DFT results

amorphous SiO2 with 4.1 OH per nm², etch step (*O)3SiF + CF2(g) → (*O)2SiF-CF2-*O (CF2 inserting into the Si-O back bond), at a site with one Si that starts bonded to F at 1.58, O at 1.60, O at 1.61 and O at 1.63 Å, whose 1.60 Å bond breaks, 1.45 nm² cell by transition-state theory on rev-vdW-DF2//r2SCAN+rVV10 (remark: r2SCAN+rVV10 missed its lab check on barriers; one patch of a glass that a learned potential made; one site of one small amorphous model; the reference surface relaxed to a lower form; the surface is metastable, as it has a lower form) -> log10 of the reaction rate per free site in s⁻¹ from the gas phase at 1 Torr and 25 °C -6.8, log10 of the reaction rate per free site in s⁻¹ from the gas phase at 1 Torr and 250 °C -3.6, log10 of the reaction rate per free site in s⁻¹ from the gas phase at 1 Torr and 600 °C -1.8, common logarithm of the rate coefficient in s⁻¹ for crossing the barrier from the adsorbed state at 25 °C 2.2